DFT results

According to r2SCAN+rVV10//rev-vdW-DF2, Ru(cyclo[CH2CHCHCHCHCH])(cymene) adsorbed on Ru(10-11) (cymene: p-cymene) (remark: the same calculation in rev-vdW-DF2 missed its lab check) has a formation energy (against Ru(s), CH4(g) and H2(g)) of 12.30 eV. According to r2SCAN+rVV10//rev-vdW-DF2, the (130) surface of ScSi [Cmcm] (outer planes as cut: Si/Si/Sc/Sc at depths of 0.0/1.3/1.7/2.1 Å, axes: 4.0 × 9.9 × 3.7 Å) (remark: not checked against measurements) has a work function of 5.24 eV. At the transition-state theory on rev-vdW-DF2//r2SCAN+rVV10 level, the reaction aniline → NHPh* + H* (by N-H scission) on amorphous InGaZnO4 with 6.9 OH per nm² (1.16 nm² cell, gas at 10 Pa) (remark: this method missed its lab check on sticking probabilities; one patch of a glass that a learned potential made; the product can fall back, so it assumes a further step that takes 1 s; the slab has a lower form; with estimated vibrations) shows a log10 of the net rate per site in s⁻¹, ignoring competing reactions (150 °C) of -1.6, a log10 of the net rate per site in s⁻¹, ignoring competing reactions (250 °C) of -4.0, a log10 of the net rate per site in s⁻¹, ignoring competing reactions (350 °C) of -5.6 and a log10 of the net rate per site in s⁻¹, ignoring competing reactions (450 °C) of -6.7. At the r2SCAN-D4/SMD//B3LYP-D4 level, the aqueous reaction with reactants SiF₃(CH₃) and H₂O₂ and products SiF₃(OCH₃) and H₂O (pure water as a continuum only, non-dissociated solutes at 1 mol/L) (remark: checked against only a few measurements) shows a Gibbs energy of reaction at 25 °C of -303.6 kJ/mol.